Calculated properties

| Formula | Symmetry | System | Theory | Remark | Result |
|---|---|---|---|---|---|
| ruthenium silicide (RuSi) | Pm-3m | randomly distributed Ru_Si substitutional defects, Si-site fraction 12%, overall site fraction 6.1/100 | GGA-PBEsol | - | g(EF), electronic density of states per atom at the Fermi level 0.34 states/(eV atom) |
| atomic zinc adsorbed as a layer on Rh(111) | - | 1.01 nm² surface supercell | r2SCAN+rVV10//rev-vdW-DF2 | not checked against measurements; at best metastable in rev-vdW-DF2; lies above a mixture of thinner and denser layers in rev-vdW-DF2; the slab's lower magnetic state isn't used | adsorption energy per adsorbate averaged over the adlayer, 17.9 per square nanometre, negative if bound -2.29 eV |